Calculated properties

With PBEsol on rescaled r²SCAN geometries, we obtain for an additional Cl atom in a-Ru₈₀P₂₀ (single model cell, deepest site, distances to Ru of 2.31, 2.34, 2.38, 2.47, 2.56, 2.79 Å, excluding zero-point vibrations) (remark: not checked against measurements; a most stable site has a host atom moved to another place, and a lower one may have been missed; a learned potential made the glass) an energy change per atom on dissolving from Cl₂ gas into the most stable site of 1.37 eV.
Calculations on an additional H atom in a-Ru₃₇Ta₃₇N₂₆ (single periodic cell, energetically preferred site, surrounded by Ta at 1.88 Å, Ta at 2.00 Å, N at 2.40 Å, static energies without ZPE) with PBEsol on rescaled r²SCAN geometries (remark: not checked against measurements; a learned potential made the glass) yield an energy change per atom on dissolving from H₂ gas into the most stable site of -0.53 eV.
With RPBE on rescaled r²SCAN geometries, we obtain for an extra O atom in amorphous Ta50Si20N30 (in one cell, at the most stable site, with nearby atoms Ta 2.06, Ta 2.16, Ta 2.16, Ta 2.17 Å away, without zero-point energy) (remark: not checked against measurements; a most stable site has a host atom moved to another place, and a lower one may have been missed; a learned potential made the glass) a solution energy per atom at the energetically most favourable site, relative to spin-triplet O₂(g) of -3.25 eV.
With RPBE on rescaled r²SCAN geometries, we obtain for an extra C atom in amorphous Ru80P20 (in one cell, at the most stable site, with nearby atoms Ru 1.94, Ru 1.98, Ru 2.05, Ru 2.10, Ru 2.15, Ru 2.37 Å away, without zero-point energy) (remark: not checked against measurements; a learned potential made the glass) a solution energy per atom at the lowest-energy site, referenced to diamond of 0.60 eV.
Calculations on an additional Br atom in a-WN (in one cell, at the most stable site, with nearby atoms W 2.55, W 2.58, W 2.58, N 2.63, N 2.71, N 2.81, N 2.81, W 3.02, W 3.21, W 3.22 Å away, without zero-point energy) with r²SCAN (remark: not checked against measurements; a site's energy may be too low, if the glass itself settled; a most stable site has a host atom moved to another place, and a lower one may have been missed; a learned potential made the glass) yield an energy change per atom on dissolving from Br₂ gas into the most stable site of 1.43 eV.
Calculations on an additional S atom in a-Ti₃₇Al₂₇C₃₆ (averaged over structural models, ZPE neglected) with r²SCAN (remark: not checked against measurements; a site's energy may be too low, if the glass itself settled; a cell of the glass isn't fully settled; a most stable site has a host atom moved to another place, and a lower one may have been missed; the glass itself settled at a site, which makes this unsure; a learned potential made the glass) yield a solution energy per atom at the energetically most favourable site, relative to spin-triplet S₂(g) of -2.21 eV.
With PBEsol on rescaled r²SCAN geometries, we obtain for an additional Br atom in a-Ti₃₇Al₂₇C₃₆ (in one cell, at the most stable site, with nearby atoms Al 2.51, Ti 2.62, Ti 2.66, Ti 2.74 Å away, without zero-point energy) (remark: not checked against measurements; the glass itself settled at a site, which makes this unsure; a most stable site has a host atom moved to another place, and a lower one may have been missed; a learned potential made the glass) an energy change per atom on dissolving from Br₂ gas into the most stable site of -0.33 eV.
Calculations on an additional B atom in a-Ti₃₇Al₂₇C₃₆ (in one cell, at the most stable site, with nearby atoms C 1.63, Ti 2.32, Ti 2.35, Ti 2.36, Ti 2.38, Ti 2.43, Ti 2.48 Å away, without zero-point energy) with RPBE on rescaled r²SCAN geometries (remark: not checked against measurements; a most stable site has a host atom moved to another place, and a lower one may have been missed; a learned potential made the glass) yield a dissolution energy at the most stable site, per atom, with α-rhombohedral B as reference of -0.80 eV.
Calculations on an additional F atom in a-Ru₃₇Ta₃₇N₂₆ (one simulation cell, energetically preferred site, three Ta atoms at 2.16, 2.19 and 2.59 Å, ZPE neglected) with PBEsol on rescaled r²SCAN geometries (remark: not checked against measurements; a most stable site has a host atom moved to another place, and a lower one may have been missed; a learned potential made the glass) yield an energy change per atom on dissolving from F₂ gas into the most stable site of -2.90 eV.